Simulation summary

crystal, functional, Eckart tunneling factor at the highest transition state (100 °C), Eckart tunneling factor at the highest transition state (200 °C), Eckart tunneling factor at the highest transition state (300 °C), Eckart tunneling factor at the highest transition state (400 °C)
gas-phase reaction HfI4 + H2O2 → Hf(OOH)I3 + HI, ωB97M-V//ωB97X-D3(BJ), 1.1, 1.1, 1.1, 1
"Pt(CH3)2(CO) + HBr → PtH(CH3)2Br(CO) (gas phase, oxidative addition)", ωB97M-V//ωB97X-D3(BJ), 1, 1, 1, 1
homogeneous gas-phase silylation step WOF4 + Si2Cl6 → WO(SiCl3)F3 + SiCl3F, ωB97M-V//ωB97X-D3(BJ), 1, 1, 1, 1
abstraction RhH(CO)4(g) + Br(g) → Rh(CO)4(g) + HBr(g), ωB97M-V//ωB97X-D3(BJ), 1, 1, 1, 1
gas-phase oxidative addition Ru(CH3)Cp(CO) + H2O → RuH(CH3)Cp(OH)(CO), ωB97M-V//ωB97X-D3(BJ), 1.9, 1.5, 1.3, 1.2
gas-phase Sn(N(CH3)2)4 + N2H4 → Sn(N(CH3)2)3(NH2NH) + HN(CH3)2, ωB97M-V//ωB97X-D3(BJ), 2.9, 1.9, 1.6, 1.4
gas-phase reaction of Si(CH3)3(N(CH3)2) with CH3SH giving Si(CH3)3(SCH3) and HN(CH3)2, ωB97M-V//ωB97X-D3(BJ), 1, 1, 1, 1
reaction of gaseous Ta((CH3)3CN)(N(CH3)2)3 and SiHCl3 to Ta((CH3)3CN)(N(CH3)2)2(SiCl3) plus HN(CH3)2, ωB97M-V//ωB97X-D3(BJ), 2.6, 1.8, 1.5, 1.4